Computed values

formula & system & method & remark & result \\
\hline
trimethylsilylated α-cristobalite SiO2(101) (2.4 OSiMe3/nm², 2.4 OH/nm²) & surface Si atom (bonded to O and 2 C, and to O of the adsorbate; 1.4 Å below the adsorbate-free surface's top heavy atom) beside reacted benzaldehyde (turned into C8H9O (with CH3 from the slab, on Si)), surface concentration Γ = 0.61 nm⁻² & PBEsol ΔSCF on r2SCAN+rVV10 geometries & its lab check passed, but had no case like this; one of several forms of this termination; other products may be lower & Si 2p3/2 core ionization energy (relative to the vacuum level of the surface with no adsorbate, calibrated using one experimental peak) 106.12 eV; ΔBE(Si 2p3/2) vs. the substrate peak -1.46 eV \\
bare Si(100), with buckled dimers (p(2×2)) & surface Si atom (bonded to 3 Si, and to Si of the adsorbate; 0.3 Å below the adsorbate-free surface's top heavy atom) beside reacted SiBr4 (split into Br3Si (on Si) and Br (on Si)), coverage 0.85 per nm² & r2SCAN ΔSCF on r2SCAN+rVV10 geometries & its lab check passed, but had no case like this; other products may be lower & Si 2p3/2 core ionization energy (relative to the vacuum level of the surface with no adsorbate, calibrated using one experimental peak) 104.52 eV; ΔBE(Si 2p3/2) vs. the substrate peak 0.28 eV; Si 2p3/2 initial-state shift vs. the substrate line 0.20 eV; Si 2p3/2 core-level shift from the substrate line (final-state part only) 0.08 eV \\
bare (0001)-oriented ruthenium surface & Si atom (in SiH; bonded to H, and to 3 Ru of the surface) of the adsorbed product of the step SiH3* → SiH2* + H* (earlier: SiH4 dissociates at its bond to H), surface concentration Γ = 0.99 nm⁻² & RPBE ΔSCF on r2SCAN+rVV10 geometries & its lab check passed, but had no case like this; the product may have lower forms & BE(Si 2p3/2) relative to the Fermi edge with single-line experimental calibration 98.90 eV \\
amorphous Si3N4 with NH2 and NH surface densities of 4.3 and 4.3 nm⁻², respectively & surface Si atom (bonded to 3 N, and to O of the adsorbate; 2.2 Å below the adsorbate-free surface's top heavy atom) beside reacted butanal (inserted into a surface Si-N bond), surface concentration Γ = 0.86 nm⁻² & r2SCAN ΔSCF on r2SCAN+rVV10 geometries & its lab check passed, but had no case like this; one small patch, and a learned potential made the glass; the surface is metastable, as it has a lower form; other products may be lower & Si 2p3/2 core ionization energy (relative to the vacuum level of the surface with no adsorbate, calibrated using one experimental peak) 105.22 eV; ΔBE(Si 2p3/2) vs. the substrate peak -0.02 eV; Si 2p3/2 initial-state shift vs. the substrate line -0.18 eV; Si 2p3/2 core-level shift from the substrate line (final-state part only) 0.16 eV \\
pristine (010) facet of Pnma NiSi (smallest lattice constant b) & Si atom (bonded to 3 H and N, and to 2 Ni of the surface) of intact adsorbed trisilylamine, surface concentration Γ = 0.89 nm⁻² & PBEsol ΔSCF on r2SCAN+rVV10 geometries & its lab check passed, but had no case like this; the thin slab distorts; the surface is metastable, as it has a lower form; partly dissociated, with a bond stretched by over 18%; at best metastable, as a reacted form is lower & BE(Si 2p3/2) relative to the Fermi edge with single-line experimental calibration 101.08 eV; ΔBE(Si 2p3/2) vs. the substrate peak 1.31 eV \\
hydroxylated m-HfO2(-111) with terminal and bridging OH coverages of 2.3 and 2.3 nm⁻² & Si atom (bonded to 4 Cl, and to O of the surface) of intact adsorbed SiCl4, surface concentration Γ = 0.76 nm⁻² & PBEsol ΔSCF on r2SCAN+rVV10 geometries & its lab check passed, but had no case like this; at best metastable, as a reacted form is lower & Si 2p3/2 core ionization energy (relative to the vacuum level of the surface with no adsorbate, calibrated using one experimental peak) 108.58 eV \\
bare RuAl(110) & Si atom (bonded to 4 Cl) of intact adsorbed SiCl4, coverage 1.00 per nm² & PBEsol ΔSCF on r2SCAN+rVV10 geometries & its lab check passed, but had no case like this; at best metastable, as a reacted form is lower & BE(Si 2p3/2) relative to the Fermi edge with single-line experimental calibration 103.15 eV \\
hydroxylated α-Al2O3(0001), with 15.3 bridging OH per nm² & Si atom (bonded to 2 Cl, and to O of the surface) of intact adsorbed SiCl2, coverage 0.73 per nm² & PBEsol ΔSCF on r2SCAN+rVV10 geometries & its lab check passed, but had no case like this & Si 2p3/2 core ionization energy (relative to the vacuum level of the surface with no adsorbate, calibrated using one experimental peak) 105.87 eV \\
Ir(111) with one fcc-bound O atom per four top-layer Ir atoms (2×2 periodicity) & Si atom (in H4NSi3; bonded to H and N, and to O and Ir of the surface) of reacted trisilylamine (split into H4NSi3 (on Ir and O) and 5 × H (on Ir)), surface concentration Γ = 0.98 nm⁻² & RPBE ΔSCF on r2SCAN+rVV10 geometries & its lab check passed, but had no case like this; other products may be lower & BE(Si 2p3/2) relative to the Fermi edge with single-line experimental calibration 100.38 eV \\
clean CoSi2(111) with the surface stacking sequence Si/Co/Si & surface Si atom (bonded to 3 Co and 2 Si, and to C of the adsorbate; level with the adsorbate-free surface's top heavy atom) beside intact adsorbed W(CO)6, surface concentration Γ = 0.91 nm⁻² & r2SCAN ΔSCF on r2SCAN+rVV10 geometries & its lab check passed, but had no case like this; partly dissociated, with a bond stretched by over 18%; at best metastable, as a reacted form is lower & BE(Si 2p3/2) relative to the Fermi edge with single-line experimental calibration 99.08 eV; ΔBE(Si 2p3/2) vs. the substrate peak -0.31 eV; Si 2p3/2 initial-state shift vs. the substrate line -0.23 eV; Si 2p3/2 core-level shift from the substrate line (final-state part only) -0.08 eV \\
Mo(110) with half a monolayer of O adsorbed at three-fold hollows in a (2×1) pattern & Si atom (bonded to O and 3 C) of intact adsorbed SiMe3(OMe), surface concentration Γ = 0.89 nm⁻² & r2SCAN ΔSCF on r2SCAN+rVV10 geometries & its lab check passed, but had no case like this; at best metastable, as a reacted form is lower; the hole is probably overscreened in this small cell & BE(Si 2p3/2) relative to the Fermi edge with single-line experimental calibration 101.37 eV \\
Si0.5Ge0.5(100)-(2×1), with one H on each dimer atom & surface Si atom (bonded to 3 Ge, and to O of the adsorbate; 1.2 Å below the adsorbate-free surface's top heavy atom) beside reacted O3 (split into O (on Si) and O2 (on Ge and Si)), coverage 0.82 per nm² & r2SCAN ΔSCF on r2SCAN+rVV10 geometries & one random arrangement of the alloy; other products may be lower & Si 2p3/2 core ionization energy (relative to the vacuum level of the surface with no adsorbate, calibrated using one experimental peak) 104.81 eV; ΔBE(Si 2p3/2) vs. the substrate peak 0.86 eV; Si 2p3/2 initial-state shift vs. the substrate line 0.57 eV; Si 2p3/2 core-level shift from the substrate line (final-state part only) 0.29 eV \\